Simulation summary

| formula | space group | theory | conduction-band-edge spin splitting calculated with HSE06 [meV] | HSE06 linear spin-splitting constant α$_{CBM}$ [eV Å] | proportion of Rashba-type spin texture at the CB edge calculated with HSE06 [%] | fraction of the CBM spin texture along a single axis (HSE06) [%] | overall single-axis fraction of the CBM spin texture (HSE06) [%] | valley splitting at the valence band maximum (HSE06) [meV] |
|---|---|---|---|---|---|---|---|---|
| Bi2 Ge1 O5 | No. 36 | HSE06 with spin-orbit coupling | 0.000 | 0.14 | 36 | 98 | 98 | 0.000 |
| Ca1 O24 Pb7 Ti4 Zr4 | No. 42 | HSE06 with spin-orbit coupling | 22 | 0.47 | 91 | 79 | 79 | 0.000 |
| Ag2 Hg1 S2 Se2 Sn1 | No. 5 | HSE06 with spin-orbit coupling | 1 | 0.18 | 96 | 68 | 68 | 0.000 |